| Compound | Case | Method | Remark | Result |
|---|---|---|---|---|
| Q³ α-cristobalite SiO2(101) surface (4.9 SiOH nm⁻²) | band of the O-H stretch of OH bonded to Hf (the higher in wavenumber of 2 such; one mode per cell) at the reacting site after the step Hf-O-H* + SiH3(NiPr2) → Hf-O-SiH3* + HNiPr2 (earlier: HfCl4 binds at O-H and loses Cl as HCl, then H2O replaces the grafted group's Cl with OH, releasing HCl (three times)), cell area 1.6 nm² | r2SCAN+rVV10 | the product may have lower forms | mean bond distance of the stretching bonds 0.959 Å; Cartesian spring constant between the bonded atoms along the internuclear axis 51.2 eV/Å² |
| otherwise H-covered Si(111) | band of the Si-H stretch of SiH bonded to three Si (one mode per cell) at the reacting site after the step PH3(g) → PH2* + H* (at two neighbouring top atoms (bare Si and bare Si)), 1.2 nm² cell | rev-vdW-DF2 | the product may have lower forms | mean bond distance of the stretching bonds 1.508 Å |